Crystal  System  Functional  Remark  Result
amorphous Si3N4 with 4.3×10¹⁴ cm⁻² NH2 and 4.3×10¹⁴ cm⁻² NH  reaction [C2H4S2]H* + Ru(EtCp)2 → [C2H4S2]Ru(EtCp)* + EtCpH (Ru(EtCp)2 = bis(ethylcyclopentadienyl)ruthenium) at a full inhibitor layer of 1,2-ethanedithiol (bound by ethanedithiol + NH2* → C2H5S2* + NH3; 3.4 per nm²), 1.16 nm² slab cell, gas phase at 10 Pa  transition-state theory on ωB97M-V//r2SCAN+rVV10  not checked against measurements; crowded by its periodic images; its edge-sharing tetrahedra may be unusually reactive; one patch of a glass that a learned potential made; the reference layer relaxed to a lower form; the slab has a lower form; with estimated vibrations  common logarithm of the net per-site reaction rate in s⁻¹ at 150 °C, competition from other reactions ignored -16.1; common logarithm of the net per-site reaction rate in s⁻¹ at 250 °C, competition from other reactions ignored -13.1; common logarithm of the net per-site reaction rate in s⁻¹ at 350 °C, competition from other reactions ignored -11.1
clean Ru(0001)  reaction Ru(acac)3 → C15H20O6Ru* + H* (by C-H scission; Ru(acac)3 = tris(acetylacetonato)ruthenium) at a full inhibitor layer of (dimethylamino)trimethylsilane (bound by SiMe3(NMe2) → SiC5H14N* + ½ H2; 1.9 per nm²), 1.57 nm² slab cell, gas phase at 10 Pa  transition-state theory on rev-vdW-DF2//r2SCAN+rVV10  not checked against measurements; an unconfirmed saddle; assumes that the H is carried off; the inhibitors move aside, over an unknown barrier; with estimated vibrations  common logarithm of the net per-site reaction rate in s⁻¹ at 150 °C, competition from other reactions ignored -7.4; common logarithm of the net per-site reaction rate in s⁻¹ at 250 °C, competition from other reactions ignored -7.3; common logarithm of the net per-site reaction rate in s⁻¹ at 350 °C, competition from other reactions ignored -7.2
bare cubic TaN(100), distorted  reaction HfCp2Cl2 → Hf(C5H5)2Cl* + Cl* (HfCp2Cl2 = dichlorobis(cyclopentadienyl)hafnium), 1.54 nm² cell, gas at 10 Pa  transition-state theory on r2SCAN+rVV10  this method missed its lab check on sticking probabilities; a structure isn't fully relaxed; its electronic state is in doubt; the ideal slab's distortion is peculiar to this cell  activation energy for reaction out of the adsorbed state from the Arrhenius equation at 250 °C 0.32 eV; log10(A / s⁻¹) for the reaction from the adsorbed state at 250 °C 12.6; decadic logarithm of the rate coefficient in s⁻¹ for reaction out of the adsorbed state at 250 °C 9.5; log10 of the site-normalized forward reaction rate in s⁻¹ at 250 °C, treating the reaction as irreversible 4.1
α-cristobalite SiO2(101) slab with 4.9 Si-H terminations per nm² of surface  Mo(CO)6 adsorbed, 1.63 nm² slab cell, gas phase at 10 Pa  transition-state theory on optB88-vdW//r2SCAN+rVV10  not checked against measurements  common logarithm of the fraction of sites occupied by the intact molecule at equilibrium at 250 °C, disregarding reactions -8.4